- Re (space group P63/mmc), F migration by the interstitial mechanism, in the fastest direction, along [001], under 1 bar of F2, as if the solution stayed dilute and no compound formed: r²SCAN+rVV10 + harmonic transition-state theory on rescaled r²SCAN geometries and vibrations (remark: not checked against measurements; reaching this path from the most stable site may cost more) log₁₀ of the permeability Φ (atoms m⁻¹ s⁻¹) at 100 °C -19.0, log₁₀ of the permeability Φ (atoms m⁻¹ s⁻¹) at 400 °C -2.7, log₁₀ of the permeability Φ (atoms m⁻¹ s⁻¹) at 800 °C 4.9
- Ta (space group P4₂/mnm, no. 136), Heᵢ migration, in the fastest direction, nearly isotropic, under 1 bar of He, as if the solution stayed dilute and no compound formed: r²SCAN + harmonic transition-state theory (remark: not checked against measurements) log₁₀ of the permeability Φ (atoms m⁻¹ s⁻¹) at 100 °C -33.6, log₁₀ of the permeability Φ (atoms m⁻¹ s⁻¹) at 400 °C -11.5, log₁₀ of the permeability Φ (atoms m⁻¹ s⁻¹) at 800 °C -1.2
- CoSi (space group P2₁3, no. 198), Nᵢ migration, p(NH₃) = p(H₂) = 1 bar, assuming a dilute solution and no compound formation: r²SCAN+rVV10 + harmonic transition-state theory on rescaled r²SCAN geometries and vibrations (remark: not checked against measurements) log₁₀ of the permeability Φ (atoms m⁻¹ s⁻¹) at 100 °C -38.1, log₁₀ of the permeability Φ (atoms m⁻¹ s⁻¹) at 400 °C -10.7, log₁₀ of the permeability Φ (atoms m⁻¹ s⁻¹) at 800 °C 2.2
- Ru2Al3 (space group I4/mmm), C migration by the interstitial mechanism, in the fastest direction, along [001], under 1 bar each of CH4 and H2, as if the solution stayed dilute and no compound formed: r²SCAN+rVV10 + harmonic transition-state theory on rescaled r²SCAN geometries and vibrations (remark: not checked against measurements) log₁₀ of the permeability Φ (atoms m⁻¹ s⁻¹) at 100 °C -33.5, log₁₀ of the permeability Φ (atoms m⁻¹ s⁻¹) at 400 °C -6.0, log₁₀ of the permeability Φ (atoms m⁻¹ s⁻¹) at 800 °C 6.9